| compound | symmetry | system | method | remark | result |
|---|---|---|---|---|---|
| ZnCdSe4 | P21/c | - | SCAN+rVV10 | - | V/N 22.4 Å³/atom |
| BaZnPb₆ | P4/mmm | - | GGA-PBEsol | - | minimum optical phonon frequency ω_min at the Γ point (imaginary modes negative) 20.51 cm-1 |
| VNi2Si3 | P-4m2 | - | PBEsol+DMFT | - | largest lasting magnetic moment of any d shell in the paramagnetic regime 0.608 μ_B; maximum equal-time d-shell moment 1.987 μ_B; quasiparticle mass enhancement 1.443 |
| Cs₃Rb₂CuSbP | R3m | - | HSE | - | effective mass of electrons 0.22 m0 |
| Ba₂Au₆In | Fm3̄m | - | PET-MAD-S 1.6 (machine-learned potential) | without LO-TO splitting | ω_max(Γ) 146 cm-1 |
| Li2HgSiSSe3 | Cm | - | GGA-PBEsol | - | calculated energy band gap 1.29 eV |
| Rb₃TaTe₄ | I4̄3m | - | AM05 | - | effective mass of electrons 0.80 m0 |
| RbRhS₂ | R3̄m | - | GGA-PBEsol | - | elastic modulus C33 93.22 GPa; elastic modulus C44 37.95 GPa; Poisson's ratio (Voigt–Reuss–Hill average) 0.270; speed of sound (longitudinal, polycrystalline) 4.925 km/s; aggregate shear-wave velocity VS 2.763 km/s; θD from elastic constants 335.1 K |
| Ti₂NiAl₃ | R3̄m | keeping the Hf₂NiAl₃ lattice | HSE | - | DOS near EF (about ±0.2 eV) 0.344 states/eV per atom; DOS spin polarization near EF -35.83 %; Voigt–Reuss–Hill shear modulus 72.20 GPa; E_VRH 170.2 GPa; elastic modulus C11 190.6 GPa; elastic modulus C12 41.10 GPa |
| PuTe | Pm-3m | - | vdW-DF2 | - | elastic modulus C12 24.99 GPa; elastic modulus C44 17.24 GPa; maximum local spin moment 5.648 μ_B; Poisson's ratio (Voigt–Reuss–Hill average) 0.293; speed of sound (longitudinal, polycrystalline) 2.717 km/s; aggregate shear-wave velocity VS 1.470 km/s |
| AuVO3 | R-3 | - | GGA-PBEsol | - | hole effective mass (harmonic mean over directions) 1.612 m0; optical transition energy (median) 2.340 eV |
| Cd₂InSbO₆ | R3 | ε_[0001] = +0.75%, uniaxial | MACE-MPA-0 (machine-learned potential) | - | V/N 13.1 Å³/atom |